When the Si-terminated C54 TiSi₂(111) slab with Al substituted at one Si site 0.6 Å below the surface (unit cell with a < b < c) is calculated with r2SCAN+rVV10 on rescaled rev-vdW-DF2 geometries (remark: the same calculation in rev-vdW-DF2 missed its lab check on pure metals; the clean surface is partly reconstructed), the E_sub (Al replacing Si, solid Al and Si as references) is 0.41 eV and the segregation energy E_seg with respect to the same type of site at a depth of 4.4 Å (negative if this site is favoured) is 0.14 eV.
When I in place of one Ru atom 4.2 Å below the Ru(0001) surface is calculated with r2SCAN+rVV10 on rescaled rev-vdW-DF2 geometries (remark: the same calculation in rev-vdW-DF2 missed its lab check on pure metals), the substitutional formation energy E_f (μ_I from gaseous HI minus 1/2 H₂, μ_Ru from bulk solid Ru) is 3.89 eV.
When Cu substituting for one Si atom at a depth of 1.6 Å in Ni/Si-terminated NiSi(010) (lattice parameters b < a < c) is calculated with RPBE on rescaled rev-vdW-DF2 geometries (remark: the same calculation in rev-vdW-DF2 missed its lab check on pure metals), the E_sub (Cu replacing Si, solid Cu and Si as references) is 1.15 eV and the segregation energy E_seg with respect to the same type of site at a depth of 5.0 Å (negative if this site is favoured) is -0.03 eV.
We ran rev-vdW-DF2 on Mo_Si in MoSi₂(112) (tetragonal phase, Si termination, depth 4.4 Å) (remark: this method missed its lab check on pure metals) and found that its E_sub (Mo replacing Si, solid Mo and Si as references) is 2.23 eV.